With DFT-PBEsol, we obtain for the (112̄0) facet of wurtzite boron nitride (6.4 Å slab) an average nearest-neighbor distance of 1.491 Å, a vertical distance between the film's topmost and bottommost nuclei of 5.011 Å and a shortest interatomic distance of 1.413 Å.
With PBE+rVV10L, we obtain for tetragonal Al₆VZr [P4/mmm] an electronic density of states near the Fermi level (within about 0.4 eV) of 0.570 states/eV per atom, a spin polarisation near the Fermi level of 24.62 % and a maximum local spin moment of 1.359 μB.
Calculations on a neutral N vacancy (site 1 of 3) in Sc3InN4 [Pmmm] (32-atom cell, from the pure elements) with PET-OMat-S (machine-learned potential) yield an E_f of 3.97 eV.
Calculations on tetragonal AlGaI₈Li₂ [I4̄2m] with HSE06+D3(BJ) yield a calculated Eg of 0.34 eV.